{"formula": "(010)-oriented YAu₆Al surface", "sg": "C2/m, No. 12", "case": "6.5-Å-thick slab", "xc": "HSE", "workfunction [eV]": 4.44}
{"formula": "Y3AuZn2", "sg": "P-3m1", "xc": "GGA-PBEsol", "V/N [Å3/atom]": 22.0}
{"formula": "Nb₃Ru₄Al", "sg": "P4/mmm, No. 123", "xc": "HSE", "remark": "doubtful: it includes the strain energy of another functional's geometry", "formation energy per atom [eV atom⁻¹]": -0.57}
{"formula": "(100)-oriented LaPdMnGe₂ surface", "sg": "I4̄m2, No. 119", "case": "8.5-Å-thick slab", "xc": "r²SCAN", "DOS near E_F (about ±0.2 eV) [states/eV per atom]": 0.467, "degree of spin polarisation around E_F [%]": 40.59, "maximum local spin moment [μ_B]": 3.906}
{"formula": "B₃AlNAsP₂", "sg": "Pm, No. 6", "xc": "GFN1-xTB (tight binding)", "V/N [Å3/atom]": 12.4}
{"formula": "TlCoBiCl6", "sg": "P312", "case": "(11-20) surface, 6.7 Å film", "xc": "r²SCAN", "ionization potential [eV]": 6.73}
{"formula": "(101̄0)-oriented Co₂NiSi₃ surface", "sg": "P3̄m1, No. 164", "case": "13.5-Å-thick slab", "xc": "GGA-PBEsol", "surface energy [J/m^2]": 1.47}
{"formula": "Pt₉Zn₂In", "sg": "P4/mmm, No. 123", "case": "neutral Pt vacancy (site 1 of 4), 24-atom simulation cell", "xc": "GGA-PBEsol", "DOS near E_F (about ±0.4 eV) [states/eV per atom]": 0.778}
{"formula": "TaNbMoP₃", "sg": "Cm, No. 8", "case": "neutral Mo vacancy, 36-atom supercell, referenced to the pure elements", "xc": "r²SCAN+SOC", "remark": "doubtful: it includes the strain energy of another functional's geometry", "formation enthalpy [eV]": 3.11}
{"formula": "D011 nickel trialuminide", "case": "Fe replacing Al (3-fold site), 4.17% Fe doping", "xc": "HSE", "DOS near E_F (about ±0.4 eV) [states/eV per atom]": 0.256, "degree of spin polarisation around E_F [%]": -0.63, "M_tot per cell [μ_B]": 2.835, "maximum local spin moment [μ_B]": 2.899}
{"formula": "gamma-vanadium dihydride", "sg": "Fm3̄m, No. 225", "xc": "HSE", "DOS near E_F (about ±0.4 eV) [states/eV per atom]": 0.394}
{"formula": "Zr₃O", "sg": "P6₃22, No. 182", "case": "Br replacing O, 1/6 substitution", "xc": "r²SCAN+rVV10", "substitution energy [eV]": 5.91}
{"formula": "Ge7C", "sg": "R3m", "case": "neutral C vacancy, under -1.6% of biaxial strain in the (111) plane, 32-atom cell", "xc": "GFN1-xTB (tight binding)", "remark": "doubtful: it relaxed to a cell whose proportions differ from the given one's by over 8%", "DOS near E_F (about ±0.4 eV) [states/eV per atom]": 0.398}
{"formula": "Mg₂Sc₃Pd₃", "sg": "P6₃/mcm, No. 193", "case": "Lu replacing Sc, 1/12 substitution", "xc": "r²SCAN", "DOS near E_F (about ±0.4 eV) [states/eV per atom]": 0.709}
{"formula": "ZnInAlTe₄", "sg": "I4̄, No. 82", "case": "Tl replacing In, 1/8 substitution", "xc": "GGA-PBEsol", "substitution energy [eV]": 0.68}
{"formula": "AuCu₃", "sg": "Pmmm, No. 47", "case": "Li replacing Au, 1/8 substitution", "xc": "BEEF-vdW", "remark": "doubtful: it includes the strain energy of another functional's geometry", "substitution energy [eV]": -0.46}
{"formula": "Ba₄Sr₃Ca₂", "sg": "C2/m, No. 12", "xc": "HSE", "calculated VBM–CBM gap [eV]": 0.00}
{"formula": "VRh2", "case": "(100) film, about 10 Å thick, with Pt for the outermost Rh", "xc": "AM05", "DOS near E_F (about ±0.2 eV) [states/eV per atom]": 1.030}
{"formula": "Ti₃Pd₅", "sg": "P4/mmm, No. 123", "case": "Na replacing Ti (next to 10 Pd and 4 Ti), 1/12 substitution", "xc": "HSE", "substitution energy [eV]": 2.95}
{"formula": "(110)-oriented Nb₄RhPt₃ surface", "sg": "P4/mmm, No. 123", "case": "9.9-Å-thick slab", "xc": "HSE", "calculated VBM–CBM gap [eV]": 0.00}
{"formula": "TaIr₃Al₂", "sg": "P4/mmm, No. 123", "case": "Ni replacing Al, 1/8 substitution", "xc": "r²SCAN", "lattice constant a [angstrom]": 2.908, "c-axis length [angstrom]": 10.03, "mean distance between the dopant and its 8 nearest neighbours [angstrom]": 2.569, "ΔV/V (per-atom volumes) [%]": -0.366}
{"formula": "CoAl₄", "sg": "I4/mmm, No. 139", "case": "Ga replacing Al (12-fold site), 1/36 substitution", "xc": "LDA", "remark": "doubtful: it includes the strain energy of another functional's geometry", "substitution energy [eV]": 0.06}
{"formula": "thortveitite-type scandium digermanate", "sg": "C2/m, No. 12", "case": "B replacing Ge, 1/6 substitution", "xc": "GGA-PBEsol", "M_tot per cell [μ_B]": 1, "maximum local spin moment [μ_B]": 0.395}
{"formula": "CaRhAl11", "sg": "P-1", "xc": "HSE", "DOS near E_F (about ±0.4 eV) [states/eV per atom]": 0.310}